Hf3Nb5C2N6 [Amm2, orthorhombic], +1% biaxial strain in the (001) plane by r2SCAN → unit cell dimension a 4.469 angstrom, length of lattice vector b 6.481 angstrom, c lattice constant 12.57 angstrom, calculated density 10.11 g/cm3, average nearest-neighbor distance 2.203 angstrom, min. N–1NN distance 2.187 angstrom
Hf2VC3 [I4/mmm, tetragonal] by PBEsol → calculated density 10.99 g/cm3, average nearest-neighbor distance 2.149 angstrom, unit cell dimension a 3.176 angstrom, c lattice constant 13.30 angstrom, mean distance between the vanadium site and the 6 closest atoms 2.204 angstrom
Sr5Ni14B10 [Fmmm, orthorhombic] by PBE → cell volume per atom 12.1 Å³/atom
CaZn2PAs [P3m1, trigonal] by PBEsol → enthalpy of formation -0.67 eV atom⁻¹
BiSb3S6, atomically thin sheet, +1% uniaxial strain in its plane, at right angles to a shortest lattice vector by GLLB-SC → theoretical band gap Eg 2.96 eV
Al4PAs3 [Pmm2, orthorhombic], +3% biaxial strain in the (001) plane by GW (G₀W₀@PBE) → theoretical minimum direct band gap 1.712 eV
In4AlP5 [Cm], -1.5% uniaxial strain along [010] by PET-MAD-S 1.6 (machine-learned potential) → cell volume per atom 24.4 Å³/atom
hcp Pb [P63/mmc] by PET-OMAD-S (machine-learned potential) → lowest q = 0 optical phonon frequency ν_opt (minus sign if imaginary) 20.99 cm-1
wurtzite AlSb [P63mc] by AM05 → theoretical minimum direct band gap 1.052 eV [lab value: AlSb (F-43m): smallest direct gap = 2.2 eV]
Mo2Te3S, atomically thin sheet, +2.4% biaxial strain in its plane by PBEsol (remark: doubtful) → valence band maximum below the vacuum level 4.80 eV
Cd3Pb3Se2Te4 [P3m1, trigonal] by PBE → reciprocal of the direction-averaged inverse hole effective mass 0.382 mₑ
Ag2YInSe4 [I-4, tetragonal] by SevenNet-l3i5 (machine-learned potential) → K0 43 GPa
ScGa4BN6 [P3m1, trigonal] by PBEsol → reciprocal of the direction-averaged inverse hole effective mass 0.709 mₑ
B2 nickel monoaluminide [Pm-3m, cubic], at 3 GPa by WC → density of states within about 0.2 eV of the Fermi energy 0.408 states/eV per atom, average Fermi velocity 7.053 10⁵ m/s
HfTiMo2Si4 [Pm, monoclinic] by PET-OMat-S (machine-learned potential) → lowest q = 0 optical phonon frequency ν_opt (minus sign if imaginary) 133.8 cm-1
Ga5As2Sb3 [R3m, rhombohedral], +3% uniaxial strain along [0001], other dimensions held by PBE → strain energy per atom 7.297 meV/atom, uniaxial normal stress (compression negative) 2.887 GPa
high quartz (silicon dioxide), +1.5% uniaxial strain along [1-100] by HSE06 → theoretical band gap Eg 7.48 eV [lab value: unstrained SiO2 (quartz, P3121): band gap = 9.0 eV (approximate)]
Ti3Pd5 [P4/mmm, tetragonal] by PBE → density of states within about 0.2 eV of the Fermi energy 0.675 states/eV per atom
CoAgCu [P3m1], -1.5% biaxial strain in the (0001) plane by PBEsol (remark: doubtful) → strain perpendicular to the (0001) plane 1.135 %
SnSi7 [Cm, monoclinic] by PBEsol → calculated density 3.039 g/cm3, average nearest-neighbor distance 2.376 angstrom, unit cell dimension a 14.61 angstrom, length of lattice vector b 3.917 angstrom, c lattice constant 6.787 angstrom, lattice parameter β (conventional cell) 117.5 °
Ti4ZnSnN2 [P-6m2], -0.5% biaxial strain in the (0001) plane by PET-OMAD-S (machine-learned potential) → cell volume per atom 13.2 Å³/atom
ZrGeO4 [P-4m2], on the lattice of ZrHfO4 by MS2 → theoretical minimum direct band gap 0.538 eV
CrW2CN2 [Imm2, orthorhombic] by MACE-MPA-0 (machine-learned potential) (remark: not the ground state) → cell volume per atom 9.6 Å³/atom
Ba2ZrTiO6 [P4mm, tetragonal] by HSE06 → theoretical minimum direct band gap 3.343 eV
Pd2GeSi [P2_1/m, monoclinic] by PBEsol → enthalpy of formation -0.56 eV atom⁻¹
Ca3Ag3P2As [P-6, hexagonal] by PBEsol → enthalpy of formation -0.84 eV atom⁻¹
InGaO3 [R-3, rhombohedral], -2.4% biaxial strain in the (0001) plane by PET-MAD-S 1.6 (machine-learned potential) → strain energy per atom 16.70 meV/atom, average in-plane stress (σxx + σyy)/2 (tensile > 0) -10.28 GPa
AlInO3 [R3c, rhombohedral], -1.5% uniaxial strain along [11-20] by LDA → lowest q = 0 optical phonon frequency ν_opt (minus sign if imaginary) 150.4 cm-1
Ba2SeS [P4/mmm, tetragonal] by PBEsol → unit cell dimension a 4.569 angstrom, c lattice constant 6.462 angstrom, calculated density 4.748 g/cm3, average nearest-neighbor distance 3.231 angstrom, min. S–1NN distance 3.231 angstrom, distance from S to its farthest first-shell neighbor 3.231 angstrom
CaF2-type cobalt disilicide, -0.8% biaxial strain in the (001) plane by vdW-DF2 (remark: without LO-TO splitting) → top zone-centre optical mode 308 cm-1
cobalt dichloride, atomically thin sheet, +1% uniaxial strain in its plane, at right angles to a shortest lattice vector by PBE → largest local magnetic moment (spin contribution) 2.468 μB, strain energy per atom 0.066 meV/atom, uniaxial membrane stress (negative in compression) 0.334 N/m
GeTaCSn [Pmm2, orthorhombic] by optB88-vdW → density of states within about 0.2 eV of the Fermi energy 0.572 states/eV per atom, average Fermi velocity 4.598 10⁵ m/s